DFT results

SbBr3 (space group R-3, No. 148), 2D sheet, 1-layer | PBE+D3(BJ) | electron affinity 4.17 eV
Ga6Te3Se2S, sheet | DFT (PBE) (remark: doubtful) | electron affinity 4.07 eV
ScAlO3 (scandium aluminum oxide) (space group C2/m, No. 12), (001) surface, slab thickness = 6.4 Å | RPBE | electron affinity 2.13 eV
Ga4AlP5 (gallium aluminum phosphide) (space group Imm2, No. 44), (010) surface, slab thickness = 9.7 Å | DFT (PBE) | electron affinity 4.44 eV
Bi2Sb4Te9, neutral Te vacancy (site 8 of 9) in a sheet, 30-atom cell | LAK (remark: doubtful) | electron affinity 4.15 eV
Al3Se2S, 2D sheet | PBE0@PBE | electron affinity 3.39 eV
PbS (lead sulfide) (space group P63mc, No. 186), (10-10) surface, slab thickness = 3.6 Å | DFT (PBE) | electron affinity 3.41 eV; vs experiment: PbS (Fm-3m): electron affinity 4.6 eV (300 K)
NbSe2Br2 (space group P-1), sheet, 1 layer | DFT (PBEsol) | electron affinity 4.21 eV
ZrHfO4 (space group I-4m2), (100) surface, 6.0 Å film | DFT (PBE) | electron affinity 2.81 eV
BN (space group F-43m), (110) surface, 19.1 Å film | DFT (PBEsol) | electron affinity 4.29 eV; vs experiment: BN (cubic, F-43m): electron affinity -0.3 eV
ZrSe2 (zirconium selenide), 2D sheet | PBE+SOC | electron affinity 5.12 eV
CO2 (0001) (space group P3221, No. 154), slab thickness = 7.7 Å | DFT (PBEsol) | electron affinity 3.92 eV
InP (indium phosphide), (110) slab, ca. 8 Å thick, outermost phosphorus exchanged for arsenic | BLYP | electron affinity 3.53 eV
1T-PtSSe, 2D sheet, 2L | DFT-LDA (remark: doubtful) | electron affinity 5.52 eV
2H-WTe2, 2D sheet, 1-layer | DFT (PBEsol) | electron affinity 3.58 eV
Al2NP (100) (space group P-4m2, No. 115), slab thickness = 16.0 Å | rSCAN | electron affinity 4.06 eV
WSeTe, sheet | DFT (PBEsol) (remark: doubtful) | electron affinity 3.86 eV
WMoO6 (tungsten molybdenum oxide) (space group Pm, No. 6), 2D sheet, 1-layer | DFT (PBE) (remark: doubtful) | electron affinity 7.09 eV
NaYbS2 (sodium ytterbium sulfide) (space group R-3m, No. 166), (11-20) surface, slab thickness = 5.9 Å | DFT (PBE) (remark: 4f levels left out) | electron affinity 2.77 eV
Ta2O5 (tantalum oxide) (space group Pmmn, No. 59), (010) surface, slab thickness = 19.7 Å | DFT (PBE) | electron affinity 4.54 eV; vs experiment: Ta2O5 (phase not stated): electron affinity 3.3 eV
chalcopyrite CdSnAs2 (110) (space group I-42d, No. 122), slab thickness = 8.7 Å | DFT (PBEsol) | electron affinity 4.35 eV; vs experiment: CdSnAs2 (I-42d): electron affinity 4.9 eV
alpha-cristobalite SiO2 (001), slab thickness = 8.9 Å | revPBE | electron affinity 4.02 eV; vs experiment: SiO2 (amorphous): electron affinity 0.9 eV (298 K)
α-Ga2O3 (space group R-3c), (0001) surface, 4.5 Å film | DFT-LDA | electron affinity 4.37 eV; vs experiment: Ga2O3 (C2/m): electron affinity 4 eV (approximate)
Mg3NP (100) (space group Pnma, No. 62), slab thickness = 5.9 Å | DFT-LDA | electron affinity 2.45 eV